r2SCAN+rVV10 predicts that C12H24N3O12Tb (R3) has a distance to the next valence band of 0.00 eV.